Simulation summary

compound, space group, system, theory, remark, N(E) within ~0.2 eV of EF [states/eV per atom]
BaMgAg, P4/nmm, "(100) surface, 11.7 Å film", r²SCAN+SOC, doubtful, 0.732